DFT results

Calculations on RhCo [C2/m, #12] with MACE-MPA-0 (machine-learned potential) yield a formation energy of 0.06 eV/atom.
Calculations on ordered InP0.5As0.5 [Pmc2_1, #26] with optB86b-vdW (remark: doubtful: it includes the strain energy of another functional's geometry) yield a formation energy of -0.17 eV/atom.
With r²SCAN, we obtain for Y3ScTe8 [C2] a formation energy of -1.32 eV/atom.
Calculations on InAl2GaP2Sb2 [P1, #1] with GGA-PBEsol yield a formation energy of -0.24 eV/atom.
With DFT-LDA, we obtain for WMoS2Te2 [Pm, #6] a formation energy of -0.55 eV/atom.
Calculations on MgLa3Al [Cmcm, #63] with TM (remark: doubtful: it includes the strain energy of another functional's geometry) yield a formation energy of -0.18 eV/atom.
With GGA-PBEsol, we obtain for LaAg2Sn2 [I4/mmm] a formation energy of -0.48 eV/atom.
Calculations on Ag2TeS2Se [Cmc21] with GGA-PBEsol yield a formation energy of 0.01 eV/atom.
With MACE-MPA-0 (machine-learned potential), we obtain for Ru2Co3Ni2 [Cm, #8] a formation energy of 0.13 eV/atom.
With GGA-PBEsol, we obtain for VW2 [I4/mmm, #139] a formation energy of -0.10 eV/atom.
With GGA-PBEsol, we obtain for Nb3VO10 [P1, #1] (remark: doubtful: it relaxed to a cell whose proportions differ from the given one's by over 8%) a formation energy of -2.61 eV/atom.
With optB88-vdW, we obtain for Co6Ge2Si [P-62m, #189] (remark: doubtful: it includes the strain energy of another functional's geometry) a formation energy of -0.14 eV/atom.
With r2SCAN+rVV10, we obtain for MoVS3Te [P3m1, #156] (remark: doubtful: it includes the strain energy of another functional's geometry) a formation energy of -0.85 eV/atom.
With rev-vdW-DF2, we obtain for Na3AgAu2C6 [C2/m] (remark: doubtful: it includes the strain energy of another functional's geometry) a formation energy of 0.29 eV/atom.
With GGA-PBEsol, we obtain for Zr3Ni4Ge2Si2 [Immm, #71] a formation energy of -0.91 eV/atom.
Calculations on Ba3VO6 [Cmc21] with r²SCAN yield a formation energy of -2.81 eV/atom.